{"compound": "PbHgSe2", "space_group": "R-3m", "system": "external pressure of 1 GPa", "method": "WC", "DOS within ~0.2 eV of EF [states/eV per atom]": 0.225, "average electron speed at the Fermi level [10⁵ m/s]": 4.847}
{"compound": "diamond-cubic Ge", "space_group": "Fd-3m", "experiment": "shear modulus 54.8 GPa, Young's modulus 133 GPa (single crystal, 298 K, whisker, along its axis), C11 128.53 GPa (single crystal, 293 K, high purity), C12 48.3 GPa (diamond, 300 K), C44 68.3 GPa (diamond, 298 K, ultrasound)", "method": "DFT-PBEsol", "DOS within ~0.2 eV of EF [states/eV per atom]": 0.018, "polycrystalline shear modulus in the Voigt-Reuss-Hill approximation [GPa]": 48.01, "E_VRH [GPa]": 116.4, "elastic stiffness constant C11 [GPa]": 114.5, "elastic stiffness constant C12 [GPa]": 43.81, "elastic stiffness constant C44 [GPa]": 58.91}
{"compound": "delta-AuSn", "method": "SCAN", "DOS within ~0.2 eV of EF [states/eV per atom]": 0.306, "average electron speed at the Fermi level [10⁵ m/s]": 11.67}
{"compound": "CdAgCu", "space_group": "Imma", "method": "DFT (LDA)", "DOS within ~0.2 eV of EF [states/eV per atom]": 0.342}
{"compound": "ScRuZn2", "space_group": "Fm-3m", "method": "DFT-PBE", "DOS within ~0.2 eV of EF [states/eV per atom]": 1.089, "average electron speed at the Fermi level [10⁵ m/s]": 3.304}
{"compound": "RuSi2", "space_group": "Fm-3m", "system": "at the lattice parameters of CoSi2", "method": "DFT-PBEsol", "DOS within ~0.2 eV of EF [states/eV per atom]": 0.611}
{"compound": "B27 titanium monosilicide", "system": "external pressure of 2.5 GPa", "method": "DFT-PBEsol", "DOS within ~0.2 eV of EF [states/eV per atom]": 0.291}
{"compound": "Ti2CSi", "space_group": "Pmc21", "method": "DFT-PBEsol", "remark": "doubtful", "DOS within ~0.2 eV of EF [states/eV per atom]": 0.262}